First-principles data

| formula | system | method | remark | result |
|---|---|---|---|---|
| reaction Rh(acac)(cod)* → Rh(CH3C(O)CHC(CH2)O)(cod)* + H* on Rh(211) | acac: acetylacetonate, cod: 1,5-cyclooctadiene | rev-vdW-DF2 | this method puts whole depositions too far uphill | ΔE$_{rxn}$ (species adsorbed separately) -0.52 eV |
| InN (0001) surface, 2×2, In adatoms, otherwise adsorbate-free | reaction GeH4(g) → GeH3* + H* (dissociative adsorption; GeH3 goes to the In rest atom and H to the In adatom) at an adatom and the nearest rest atom (bare In and bare In), 1.30 nm² slab cell | HSE06-D3(BJ)//r2SCAN+rVV10 | not checked against measurements; its electronic state is in doubt; the path was followed in a higher electronic state | reaction energy from separated reactants to product -1.55 eV |
| H loss from adsorbed SiH$_{4}$ to give SiH$_{3}$* and H* on the Co/Si termination of CoSi(100) after preadsorption of 4.3 PF$_{3}$/nm² | simulation cell of 1.17 nm² in the surface plane | rev-vdW-DF2 | not checked against measurements | ΔE$_{rxn}$ (species adsorbed separately) -0.12 eV |
| elementary step CH$_{3}$CH$_{2}$OH* ⟶ CH$_{3}$CH$_{2}$O* + H* on a Ru(0001) surface precovered with hexafluoroacetylacetonate at 1.3 nm⁻² | 1.59 nm² cell, hfac: hexafluoroacetylacetonate | optB88-vdW//rev-vdW-DF2 | not checked against measurements | ΔE$_{rxn}$ (species adsorbed separately) -0.37 eV |
| BBr(a) + H(a) → HBr(a) + B(a) on W(110) | - | optB88-vdW//rev-vdW-DF2 | not checked against measurements | ΔE$_{rxn}$ (species adsorbed separately) 1.73 eV |
| Ge(110), with one H on each top Ge atom | etch step (*Ge)(*GeH)2Ge• + SF4(g) → (*Ge)(*GeH)2GeF + SF3(g) (the dangling bond taking F from SF4), 1.36 nm² cell | HSE06-D3(BJ)//r2SCAN+rVV10 with a ωB97M-V cluster correction | not checked against measurements; a structure isn't fully relaxed | energy of reaction for infinitely separated reactants and products -0.72 eV |
| hydroxylated α-phase Al$_{2}$O$_{3}$(0001) at 15.3 bridging OH per nm² | reaction O-H* + (O)2SiCl2* → (O)3SiCl* + HCl (later ligand exchange; following O-H* + SiCl4 → O-SiCl3* + HCl and then O-H* + O-SiCl3* → (O)2SiCl2* + HCl; the grafted Si is bonded to two O of the surface), periodic cell with a 1.37 nm² cross section | r2SCAN+rVV10 | not checked against measurements | energy of reaction including desorption of the gaseous product 0.67 eV; energy of reaction to the adsorbed products, without desorption 0.19 eV; ΔE$_{des}$ (gaseous product) 0.47 eV |
| hydrogenated amorphous silicon carbonitride (SiCN:H) with 21% H (modelled as Si46N32C26H28) | reaction Si-H + HBr → Si-Br + H2 of one molecule with one Si-H bond, at one 1.49 Å bond picked as typical, with the attacked Si bonded to 1 H, 1 N and 2 C, and the leaving H to 1 Si | r2SCAN+rVV10 | this method missed its lab check on reaction energies; the glass is a bond-switching model; this glass's gap and easiest reactions may be those of defects | reaction energy ΔE (from the isolated molecule and bare glass, byproduct released as gas, negative if favorable) -0.66 eV |
| amorphous InGaZnO$_{4}$ surface with an OH density of 6.9 nm⁻² | reaction O-H* + O-GaMe2* → (O)2GaMe* + CH4 (later ligand exchange; following O-H* + GaMe3 → O-GaMe2* + CH4; the grafted Ga is bonded to two O of the surface), 1.16 nm² slab cell | rev-vdW-DF2//r2SCAN+rVV10 | not checked against measurements; one patch of a glass that a learned potential made | ΔE$_{r}$ at the best site identified, products at infinite separation -0.19 eV |
| amorphous Al3O3N | reaction Al-O + NH3 → Al-NH2 + H-O of one molecule with one Al-O bond, at one 1.78 Å bond picked for a low transition state and for a low product, with the attacked Al bonded to 4 O and 1 N, and the leaving O to 3 Al at angles of 131° and 134° to the bond | PBE0-D3(BJ) on r2SCAN+rVV10 geometries | the same calculation in r2SCAN+rVV10 missed its lab check on reaction energies; a learned potential made the glass; other bonds change too; the search is unsure in glasses with a metal; the attacked bond doesn't fully break | reaction energy relative to the gas-phase molecule and the pristine glass (negative = exothermic) -0.13 eV |
| reaction NiCl2* + Si* → NiCl* + SiCl* on Ni/Si-terminated NiSi(010) (axes b < a < c) | - | optB88-vdW//rev-vdW-DF2 | this method puts whole depositions too far uphill | ΔE$_{rxn}$ (species adsorbed separately) -0.62 eV |
| Si(100)-(2×1):I with one I per dimer atom | etch step (*Si)2(*SiI)SiI + H(g) → Si-H-Si, with the radical bridging the two atoms whose bond has parted (H• breaking the Si-Si back bond), periodic slab with a lateral area of 1.18 nm² | r2SCAN+rVV10 | not checked against measurements; includes the strain of a crowded layer | product energy relative to the separated reactants -1.05 eV |